LDA run on Au2InPt [P4/mmm] finished: D(E) averaged from about 0.2 eV below to about 0.2 eV above E_F = 0.488 states/eV per atom, avg. Fermi velocity v_F = 6.334 10⁵ m/s